DFT results

Crystal; Space group; Theory; Remark; GeO2–SiO2 mixing energy (P41212 endmembers as reference) [meV per atom]
ordered Si0.5Ge0.5O2; C2221, No. 20; PBE+D3(BJ); doubtful: it includes the strain energy of another functional's geometry; 11.82